First-principles data

Dy3SbO3 (No. 12); r²SCAN shifted to the HSE06 gap; refractive index extrapolated to infinite wavelength 2.84; ion-clamped dielectric constant 8.05; optical constant n at 589 nm 3.11; birefringence in the long-wavelength limit 0.592; birefringence at a wavelength of 589 nm 0.589; optical absorption edge at 1 μm⁻¹ (direct transitions only) 1.60 eV
Ag2TcCl4F2 (No. 12); r²SCAN+rVV10; E above hull 75 meV per atom; atomization energy per atom 3.41 eV/atom; density ρ 4.97 g cm⁻³
CrFeRh6 (P4/mmm); DFT-r2SCAN; DOS(EF) 0.81 per eV per atom
Cr2Ti4O11 (No. 2); r²SCAN+U; E above hull 30 meV per atom; density ρ 4.46 g cm⁻³
Tl2BaNbBr8 (No. 10); r²SCAN+rVV10; conduction-band effective mass 2.60 mₑ
Zr2Te4O11Br2 (No. 2); r²SCAN + spin-orbit coupling; energy separation of the spin-split valence bands 0.00 meV; coefficient α of the SOC-induced valence-band spin splitting 0.00 eV Å; spin splitting of the conduction band 0.00 meV; coefficient α of the linear-in-k spin splitting in the conduction band 0.00 eV Å
Ba7In3N2 (No. 65); DFT-r2SCAN; DOS(EF) 0.42 per eV per atom
V4Cr3Ni (No. 47); DFT-r2SCAN; mean atomic volume 12.6 Å3/atom
Hf8C4N (No. 166); DFT-r2SCAN; Hf 5d projected DOS at the Fermi level (states/eV per Hf atom) 0.57; C 2p projected DOS at the Fermi level (states/eV per C atom) 0.064; N 2p projected DOS at the Fermi level (states/eV per N atom) 0.11
CoNiPd (C2/m); DFT-r2SCAN; Drude plasma energy ħΩ_p 5.94 eV; root-mean-square Fermi velocity 4.58 ×10⁵ m/s; bulk resistivity × electron mean free path 8.39 ×10⁻¹⁶ Ω m²; ħω_p,min 5.24 eV; largest principal value of ωp 6.70 eV; product of resistivity and electron mean free path along the most favourable axis 5.88 ×10⁻¹⁶ Ω m²
Ca3Pt4Zn7 (No. 12); DFT-r2SCAN; lightness (L*) 85; a* coordinate in CIELAB color space 1; CIE 1976 b* coordinate 10; colour coordinate C* (CIELAB) 10
LiCeI4 (No. 10); r²SCAN+rVV10; cerium site moment 1.01 μB
AcMgGeBr (No. 166); r²SCAN+rVV10; minimum Mg–Ge interatomic distance 2.76 Å; minimum Ac–Ge interatomic distance 3.13 Å; minimum Ac–Br interatomic distance 3.21 Å
Tl6TaCl12 (No. 148); r²SCAN+rVV10; ΔHf -1.25 eV/atom
Hf2NiN (No. 63); DFT-r2SCAN; lightness (L*) 73; a* coordinate in CIELAB color space 1; CIE 1976 b* coordinate 0.00; colour coordinate C* (CIELAB) 1
MnTiO3 (No. 167); r²SCAN+U; Vzz(Mn) 9.62 ×10²¹ V/m²; EFG asymmetry parameter η at the Mn site 0.02; absolute value of eQV_zz/h at the manganese nucleus 76.8 MHz; highest ν_NQR(Mn) 23.0 MHz; Vzz(Ti) 0.45 ×10²¹ V/m²; EFG asymmetry parameter η at the Ti site 0.10